Calculated properties

CsYSe2 (R3m)
functional: PBEsol
remark: without LO-TO splitting
top optical phonon: 205 cm⁻¹

Mg3ZnO4 (#166), -1.6% uniaxial strain along [1-100]
functional: PBEsol
computed band gap: 3.25 eV

MgHgZn2Se4 (#121)
functional: PBEsol
volume: 24.8 Å³ per atom

In2GaBP3Sb (#38)
functional: AM05
computed band gap: 0.23 eV

In3BN2P2 (#115)
functional: PBEsol
energy of formation: 0.03 eV per atom

Cs2Nb2TeSSe4 (#1)
functional: PET-MAD-S 1.6 (machine-learned potential)
shear modulus (Hill average): 7.65 GPa
Young's modulus (Hill average): 19.89 GPa
Poisson's ratio (Hill average): 0.301
longitudinal speed of sound in a polycrystal: 2.439 km/s
transverse speed of sound in a polycrystal: 1.302 km/s
elastic Debye temperature: 133.5 K

MnRhBi (F-43m)
functional: mBEEF
density of states within about 0.4 eV of the Fermi level: 0.671 states/eV per atom
spin polarisation near the Fermi level: -2.94 %
largest spin moment on one atom: 4.138 μB

Mo2TiS3Se3 (#146)
functional: r²SCAN+rVV10
density of states within about 0.2 eV of the Fermi level: 0.443 states/eV per atom

LaRu2Ge2N (#69)
functional: PET-OMat-S (machine-learned potential)
highest zone-centre vibration of the computed cell: 771.7 cm⁻¹

Ga2Se3 (#44), on the lattice of Ga2S3
functional: PBEsol
computed band gap: 0.71 eV
lab value: unstrained Ga2Se3 (phase not stated): band gap = 2.0 eV

Ti2VSi3 (#38), at 8 GPa
functional: mBEEF
volume: 13.2 Å³ per atom

YZr2 (#166)
functional: r2SCAN
resistivity from phonons at 300 K (in the basal plane): 116.9 μΩ cm
resistivity from phonons at 300 K (along c): 108.7 μΩ cm
electron-phonon coupling constant λ: 1.201
electrons' mean free path at 300 K: 1.566 nm